SiO₂(101) (α-cristobalite, 4.9 single silanols/nm²), band of the torsion of OH bonded to Zr (one mode per cell) at the reacting site after the step Zr-O-H* + HfCl4 → Zr-O-HfCl3* + HCl (earlier: ZrCl4 binds at O-H and loses Cl as HCl, then H2O replaces the grafted group's Cl with OH, releasing HCl (three times)), slab model with a cell area of 1.6 nm²
functional: rev-vdW-DF2
remark: such values missed their lab check in r2SCAN+rVV10; the product may have lower forms; less sure, as it couples to atoms that were held
band position (harmonic approximation): 362 cm^-1